First-principles data

TASK gives interstitial O near the interface of amorphous HfO2 on amorphous InGaZn4O7 (0.1 Å into the amorphous InGaZn4O7 from interface 2, bonded to 2 O at charge +2, bonded to 1 Ga + 1 Hf + 1 Zn at charge -2) (remark: one site in one model; the same calculation in HSE06 missed its lab check) an effective correlation energy U_eff at charge state +1 of 1.83 eV and an effective correlation energy U_eff at charge state 0 of -0.04 eV.

rev-vdW-DF2 predicts that HCOO adsorbed on Ir(211) already carrying 12.8 F adatoms per square nanometre (1.09 nm² surface supercell) has a d(O_ads–Ir_surf), shortest of 2.08 Å, an adsorbate O–C bond length of 1.27 Å and an adsorbate C–H bond length of 1.10 Å.

RPBE//r²SCAN+rVV10 gives the etch step (*Si)2SiI2 → the surface without it + SiI2(g) (SiI2 leaving; once the site has reacted with 1 HI) on Si(100)-(2×1), with one H on each dimer atom (1.18 nm² cell) (remark: r2SCAN+rVV10 missed its lab check on desorption) a ΔEr (final state: separated products) of 1.40 eV.

r²SCAN predicts that C on O's site next to F on O's site in alpha-quartz SiO2 (P3221) (net spin 0 μB at charge +3 and 1 μB at charge +2) (remark: one charge is never the lowest (negative U); the pair isn't bound at some charges; an unsure charge correction; such values missed their lab check) has a full width at half maximum of the emission band at 0 K for electron capture at charge +3 of 0.75 eV.

harmonic transition-state theory on optB88-vdW//rev-vdW-DF2 predicts that RhCl2(ad) → RhCl(ad) + Cl(ad) on Al/Rh-terminated RhAl(110) precovered with CH at 7.9 × 10¹⁴ cm⁻² (1.01 nm² surface supercell) (remark: the same calculation in rev-vdW-DF2 missed its lab check on clean surfaces' barriers; the surface itself rearranges; the barrier may be too high, as the path starts above the reactants' lowest state; the saddle has no imaginary mode on a rigid slab; the layer rearranges into a higher form than its reference, and a lower one may exist; the search may have missed a lower arrangement of the layer; the barrier may be too low, as DFT didn't follow the whole path) has a decadic logarithm of the forward rate coefficient in s⁻¹ at 200 °C of -2.3, a decadic logarithm of the forward rate coefficient in s⁻¹ at 300 °C of 0.3, a decadic logarithm of the forward rate coefficient in s⁻¹ at 400 °C of 2.1 and a log₁₀(k_−1/s⁻¹), reverse step, per site with θ = 1 for each reacting adsorbate, T = 300 °C of 2.2.

r²SCAN with HSE06 band edges gives an As-for-Zn substitution (AsZn) in Zn2SnO4 (zinc orthostannate) (P4122, #91) (substitutional 4a site bonded to 6 O, mean bond length at the site 2.13 Å, chemical-potential limit that minimises the formation energy, μ_As − μ_As(elemental) = 0 eV, μ_Zn − μ_Zn(elemental) = -1 eV) (remark: not checked against measurements) an energy of formation for net charge +2 with the electron chemical potential at the VBM of -2.86 eV and an energy of formation for net charge +1 with the electron chemical potential at the VBM of -1.05 eV.

r²SCAN on HSE06 geometries gives Pd on Si's site in beta-Si3N4 (P63/m) (charge 0, spin 1, about C1 symmetry, nucleus: N with 2 Si at 1.69 Å and 1 Pd at 1.95 Å, 1.95 Å from the atom with the most spin) (remark: the ground state is unsure) a net unpaired spin inside the atomic Voronoi polyhedron of 0.178 electrons.

HSE06 predicts that the Li-Ti pair (LiMg–TiMg) in periclase (magnesium oxide) (charge 0, spin 1/2, about Cs symmetry, nucleus: Ti with 6 O at 1.97 to 2.13 Å, part of the defect and with the most spin) (remark: not checked against measurements) has a ⁴⁷Ti quadrupolar coupling constant of 35.5 MHz and a ηQ of 0.12.

rev-vdW-DF2//r²SCAN+rVV10 gives the reaction Hf(NH2)* + F* + NH3(g) → Hf(NH2)2* + HF(g) at a top Hf atom (originally bonded to 6 F; already out on the surface, 6.3 Å from its lattice site) on fluorinated monoclinic HfO2(-111) surface at a F coverage of 18.3 nm⁻² (on a reconstructed surface, cell area 1.31 nm²) (remark: not checked against measurements; the surface has many rebuilt forms, and lower ones may exist; the surface is metastable, as it has a lower form) a reaction energy of ligand uptake of 0.94 eV.

r²SCAN-D4//ωB97X-D3(BJ) predicts that the gas-phase dissociative ionization e⁻ + Nb(SiMe3)F4 → Nb(SiMe3)F3⁺ (rearranged) + F + 2 e⁻ (remark: not checked against measurements; a ground state's spin is unsure) has a thermochemical reaction threshold ΔE(0 K) of 12.68 eV.

r²SCAN+rVV10 predicts that the reaction Ge-S + H2 → Ge-H + H-S of one molecule with one Ge-S bond in non-crystalline GeS2 (single reaction site picked for a low TS: breaking bond 2.25 Å, first shell of attacked Ge 4 S, first shell of leaving S 2 Ge, angle at leaving atom 104°) (remark: a learned potential made the glass; other bonds change too; the highest of 2 saddles; rough, as the saddle's unstable mode wasn't resolved; includes a lasting rearrangement of the glass; a higher saddle may lie on the way) has a ΔZPE‡ relative to the separated gas molecule and glass host of 0.11 eV.

HISS predicts that the Cl_O defect in a-In-Ga-Zn-O with a cation ratio of In:Ga:Zn = 1:1:2 (on the oxygen site formerly bound to zinc at 1.98 and 2.13 Å and to indium at 2.11 and 2.21 Å) (remark: a learned potential made the glass; not checked against measurements; one site in one model; includes a lasting rearrangement of the glass) has an energy of the oxygen vacancy filling reaction with half a molecule of Cl2 (defect charge +2 unfilled and +1 filled, Fermi level at the conduction band minimum, negative if favoured) of -2.66 eV.

harmonic transition-state theory on r²SCAN+rVV10//rev-vdW-DF2 gives the reaction Ru(cymene)(tmm)* → Ru(cyclo[C(C(CH3)2)CHCHC(CH3)CHCH])(tmm)* + H* on Ru(0001) precovered with 7.5 CO per nm² (1.59 nm² cell, cymene: p-cymene, tmm: trimethylenemethane) (remark: the same calculation in rev-vdW-DF2 missed its lab check on clean surfaces' barriers; the barrier may be far too high, as the path may not begin at the reactant's lowest pose; any barrier to entering the layer is left out; may be too fast, as any rise to the separated fragments isn't counted) a log₁₀ of the reaction probability per gas-surface collision at 300 °C, without blocking by the layer of 0.0.

LAK on r²SCAN geometries predicts that an In atom (bonded to 5 O; 2.81 Å from the defect) at interstitial H (charge -1; as H on metal; nearest metals In at 1.9 Å, In at 2.0 Å, In at 2.8 Å, Zn at 3.0 Å and In at 3.2 Å) in amorphous In-Zn oxide (In:Zn = 5:1) (remark: such values missed their lab check, which had only other elements; a learned potential made the glass; usually not the lowest form at this charge; includes a lasting rearrangement of the glass) has a C_Q (e²qQ/h) of ¹¹⁵In of -131 MHz.

r²SCAN predicts that an O atom (bonded to 2 In and 2 Ga; 3.54 Å from the defect) at interstitial H (charge +1; as a hydroxyl; nearest metals Zn at 2.4 Å, Zn at 2.5 Å, In at 2.5 Å, Ga at 2.7 Å and In at 2.7 Å) in In-Ga-Zn oxide (amorphous, 2:1:3 metal atomic ratio) (remark: not checked against measurements; a learned potential made the glass; includes a lasting rearrangement of the glass; without the cell's charged background, about 0.2 eV higher per unit of positive charge; with the core hole its sign may differ) has an initial-state O 1s core-level shift (CLS) from the mean O binding energy in the defect-free film of -0.34 eV and an initial-state O 1s core-level binding energy shift relative to the same atom in the defect-free structure of -0.12 eV.

PBE0-D3(BJ) on r²SCAN+rVV10 geometries gives the reaction Zr-O + NH3 → Zr-NH2 + H-O of one molecule with one Zr-O bond in non-crystalline Zr2Al2O7 (minimum encountered when sampling such bonds) (remark: the same calculation in r2SCAN+rVV10 missed its lab check on reaction energies; a learned potential made the glass; the search is unsure in glasses with a metal; the attacked bond doesn't fully break) a ΔE_rxn (vs. free molecule + empty glass, negative = favourable) of 0.47 eV.

PBEsol on rescaled r²SCAN geometries gives a freestanding [110]-oriented nanowire, 0.78 nm in diameter, of ScAl (Pm-3m, #221) (wire stoichiometry Al6Sc6, 12 atoms in the 1D unit cell) (remark: this method missed its lab check on elements' work functions) a WF of 3.37 eV.

r²SCAN+rVV10 predicts that Sn(NMe2)4 adsorbed on hydroxylated rutile SnO2(110), with 4.7 terminal OH and 4.7 bridging OH per nm² (intact molecule, surface coverage 0.78 nm^-2) (remark: not checked against measurements; depends on the slab's thickness; at best metastable, as a reacted form is lower in r2SCAN+rVV10) has an E_ads (negative for stable adsorption) of -1.02 eV.

PW6B95-D3(BJ)//ωB97X-D3(BJ) predicts that the reactant complex of the gas-phase silylation Ru(Me-amd)2(CO)2 + SiH2Cl2 → Ru(Me-amd)(SiHCl2)(CO)2 + HMe-amd (singlet; HMe-amd: N,N'-dimethylacetamidine, Me-amd: N,N'-dimethylacetamidinate) (remark: not checked against measurements) has an enthalpy relative to the separated reactants at 298 K of -20.5 kJ mol⁻¹.

r²SCAN gives the N_O defect in a-In-Ga-Zn-O with a cation ratio of In:Ga:Zn = 3:1:1 (average over sites) (remark: a learned potential made the glass; not checked against measurements, and a related check on crystals missed; a single hole may be bound too weakly) an effective two-electron correlation energy (U_eff) of 0.19 eV.

B2GP-PLYP-D3(BJ)//ωB97X-D3(BJ) predicts that the gas-phase dissociative electron attachment e⁻ + TaCl4(hfac) → TaCl4⁻ + hfac (hfac: hexafluoroacetylacetonato) (remark: not checked against measurements; a ground state's spin is unsure) has a thermochemical reaction threshold ΔE(0 K) of 2.85 eV.

PBE0-D3(BJ)/SMD//B3LYP-D4 gives cleavage of the Ti–O bond of Ti(OSiH3)2(OH)–OSiH3, a molecular model of titanium silicate, by HF together with H3O⁺ in water (pathway with the new ligand coordinating to the metal first, 3 additional explicit waters, preformed etchant complex at 1 mol/L) (remark: this method missed its lab check; includes the metal's uptake of water; the metal may hold too few waters; forms with a further bridge, which can be much lower, were left out) a ΔGRC relative to isolated reactants (T = 25 °C) of 2.4 kJ mol⁻¹, a Gibbs free energy of the first transition state (Ti-F bond formation and H transfer) relative to the separated reactants at 25 °C of 22.8 kJ mol⁻¹, a ΔG for forming the first intermediate, with the bond unbroken and a new non-water ligand on the metal, from the separate reactants at 25 °C of -8.3 kJ mol⁻¹, a relative Gibbs energy ΔG of INT2 (bond uncleaved, incoming non-water group bound to the metal, 25 °C, separated reactants as zero) of -16.2 kJ mol⁻¹, a free energy at 25 °C of the third activated complex (cleavage of the Ti-O bond) with the separated reactants taken as zero of 14.2 kJ mol⁻¹ and a free energy of the product complex with respect to the isolated reactants at 25 °C of -17.5 kJ mol⁻¹.

r²SCAN predicts that an In atom (bonded to 6 O; 3.75 Å from the defect) at an O vacancy (charge +2; the missing O was bonded to 3 In and 1 Zn; nearest metals In at 2.0 Å, Zn at 2.2 Å, In at 2.2 Å, In at 2.9 Å and Zn at 3.1 Å) in In-Ga-Zn oxide (amorphous, 10:1:1 metal atomic ratio) (remark: such values missed their lab check, which had only other elements; a learned potential made the glass; includes a lasting rearrangement of the glass) has a C_Q (e²qQ/h) of ¹¹⁵In of -423 MHz and an asymmetry parameter η of the electric field gradient tensor of 0.38.

r²SCAN on HSE06 geometries gives an Y-for-La substitution (YLa) in A-type lanthanum oxide (charge +1, spin 1/2, about C1 symmetry, nucleus: La with 7 O at 2.32 to 2.78 Å, 2.78 Å from the atom with the most spin) a net unpaired spin inside the atomic Voronoi polyhedron of -0.004 electrons.

optB88-vdW//rev-vdW-DF2 gives the reaction Rh(EtCp)(cod)* → Rh(cyclo[CCH2CH2CHCHCH2CH2CH])(EtCp)* + H* on Rh(211) precovered with 7.3 CO per nm² (1.78 nm² cell, cod: 1,5-cyclooctadiene) (remark: the same calculation in rev-vdW-DF2 missed its lab check on clean surfaces' barriers) a barrier height from the adsorbed reactant to the transition state of 0.39 eV, an ETS relative to the gas-phase reactant of -1.70 eV and a ΔETS relative to the clean surface (gas-phase reference for both) of 0.91 eV.

HISS predicts that a Ga dangling bond with three N back-bonds plus an added F atom near the interface between SiO2 and GaN(1-100) (distance from interface 2 into the GaN: 0.7 Å) (remark: one site in one model; the site was built around H, so may be tight; a lower structure may be missing; not checked against measurements) has a passivation energy ΔE_pass w.r.t. molecular F2 at EF − E_VBM = Eg/2 in GaN (< 0 if exothermic) of -3.36 eV and a defect passivation reaction energy from HF evolving 1/2 H2, exothermic negative, EF at midgap of GaN of -0.32 eV.

transition-state theory on HSE06-D3(BJ)//r²SCAN+rVV10 with a ωB97M-V cluster correction gives the reaction PH2* → PH* + H* (decomposition of an adsorbed fragment; the group's H moves to a surface C atom that is bonded to its site) at two bonded surface atoms (C-PH2 and bare C) on otherwise H-covered diamond(110) (1.07 nm² surface cell) (remark: r2SCAN+rVV10 missed its lab check on barriers) a common logarithm of the barrier-crossing rate coefficient in s⁻¹ at 700 °C of 8.9, a common logarithm of the barrier-crossing rate coefficient in s⁻¹ at 900 °C of 9.6 and a common logarithm of the barrier-crossing rate coefficient in s⁻¹ at 1100 °C of 10.1.

HSE06 (relaxed in HSE06) gives missing oxygen atom in a low-density amorphous InGaZnO4 network of 4.75 g/cm³ (simulation cell of 168 atoms, sample ID 7, Fermi level at the conduction band bottom, energies vs. ½O2) (remark: a learned potential made the glass; not checked against measurements) an E_f at the most stable site (q = 0) of 2.21 eV.

a collision-limit estimate on ωB97M-V//PBE0-D3(BJ) predicts that the gas-phase reaction GaMe2(GeH3) → GaMe2 + GeH3 (remark: not checked against measurements) has a log10 of the upper limit to the high-pressure-limit rate constant (s⁻¹) at 200 °C of -13.0, a log10 of the upper limit to the high-pressure-limit rate constant (s⁻¹) at 300 °C of -7.7 and a log10 of the upper limit to the high-pressure-limit rate constant (s⁻¹) at 400 °C of -4.0.

harmonic transition-state theory on rev-vdW-DF2 gives the reaction AlCpI2* → AlCpI* + I* on Al-terminated NiAl(100) (remark: this method missed its lab check on barriers; an adsorbate's ring lies on the surface, and has nearly left its metal) a decadic logarithm of the forward rate coefficient in s⁻¹ at 200 °C of 11.5, a decadic logarithm of the forward rate coefficient in s⁻¹ at 300 °C of 11.6, a decadic logarithm of the forward rate coefficient in s⁻¹ at 400 °C of 11.8 and a log₁₀(k_−1/s⁻¹), reverse step, per site with θ = 1 for each reacting adsorbate, T = 300 °C of 7.6.

HSE06 ΔSCF on r²SCAN geometries gives a Zn atom (neighbours O at 1.94 and 1.95 Å; H at 1.75 Å; nearest metal Zn at 2.67 Å; 1.56 Å from the defect) at an O vacancy holding one H (charge -1; as H on metal; the missing O was bonded to 1 In and 2 Zn; nearest metals Zn at 1.6 Å, Zn at 1.8 Å, In at 1.8 Å, In at 2.8 Å and Zn at 2.8 Å) in In-Ga-Zn oxide (amorphous, 1:1:4 metal atomic ratio) (remark: not checked against measurements; a learned potential made the glass; metals trap two of the electrons, and in HSE06 such forms are almost never as stable as charge +1; without the cell's charged background, about 0.2 eV higher per unit of positive charge) an EB(Zn 2p) − ⟨EB(Zn 2p, defect-free film)⟩ of 0.42 eV.

HSE06 on r²SCAN geometries predicts that cubic In2O3 (space group Ia-3) in which Te replaces 3.12% of the In atoms (9.5×10²⁰ cm⁻³) (periodic neutral impurity centers of point group 3, first coordination shell of 6 O, pristine r2SCAN lattice vectors, non-SOC calculation) (remark: not checked against measurements; another form is close in energy, and other methods may prefer it) has a calculated average position of the impurity-derived gap band with respect to the valence band top of 1.20 eV, a calculated low-energy edge of the impurity band in the forbidden gap, measured from the VB top of 0.99 eV, a calculated top of the impurity band in the band gap, measured from the valence band maximum of 1.21 eV, a fractional occupation of the impurity band in the band gap of 100 %, a Te character of the in-gap impurity band of 25 % and a projection of the in-gap impurity band onto the atoms adjacent to Te of 58 %.